amorphous Si92Zr8 oxynitride with 84% N
functional: r²SCAN+rVV10
remark: a learned potential made the glass
ρ: 3.189 g/cc
Young's modulus E: 211.683 GPa
mean number of nearest neighbours around a cation: 4.148
average nearest-neighbor bond length: 1.782 Å
E_form: -1.379 eV/atom

amorphous Ge21Sb6Se73
functional: r²SCAN+rVV10
remark: a learned potential made the glass
ρ: 4.32 g/cc

melt-quenched amorphous Se0.63S0.32Ge0.05
functional: r²SCAN+rVV10
remark: a learned potential made the glass
ρ: 3.55 g/cc

melt-quenched amorphous silicon yttrium magnesium tantalum oxynitride (Si0.77Y0.13Mg0.05Ta0.05O1.461N0.299)
functional: a learned potential
ρ: 3.099 g/cc
atomic density (N): 72.551 atoms/nm³
mean cation co-ordination number: 4.361

melt-quenched amorphous SnInGaOx (Sn:In:Ga = 45:32:23)
functional: r²SCAN+rVV10
remark: a learned potential made the glass
ρ: 6.44 g/cc

melt-quenched amorphous Ta0.83La0.17O2.33
functional: r²SCAN+rVV10
remark: a learned potential made the glass
ρ: 7.294 g/cc
Young's modulus E: 74.639 GPa
mean number of nearest neighbours around a cation: 5.878
average nearest-neighbor bond length: 2.073 Å
E_form: -3.148 eV/atom

melt-quenched amorphous Ta0.33Ti0.28Te0.39O2.17
functional: r²SCAN+rVV10
remark: a learned potential made the glass
ρ: 5.840 g/cc
Young's modulus E: 71.192 GPa
mean number of nearest neighbours around a cation: 4.979
average nearest-neighbor bond length: 1.946 Å
E_form: -2.379 eV/atom

melt-quenched amorphous silicon strontium magnesium lanthanum oxynitride (Si0.38Sr0.31Mg0.22La0.09O1.28N0.096)
functional: a learned potential
ρ: 3.756 g/cc
atomic density (N): 69.382 atoms/nm³
mean cation co-ordination number: 5.361

amorphous Si82Ge10Ca8 oxide
functional: r²SCAN+rVV10
remark: a learned potential made the glass; the cells have voids
ρ: 2.47 g/cc

melt-quenched amorphous silicon titanium oxynitride (Si0.91Ti0.09O1.66N0.226)
functional: a learned potential
ρ: 2.375 g/cc
atomic density (N): 69.285 atoms/nm³
mean cation co-ordination number: 4.038

amorphous Al95Hf5 oxide
functional: r²SCAN+rVV10
remark: a learned potential made the glass
ρ: 3.63 g/cc

amorphous Si72P28 oxide
functional: r²SCAN+rVV10
remark: a learned potential made the glass
ρ: 2.353 g/cc
Young's modulus E: 60.818 GPa
mean number of nearest neighbours around a cation: 4.042
average nearest-neighbor bond length: 1.602 Å
E_form: -2.737 eV/atom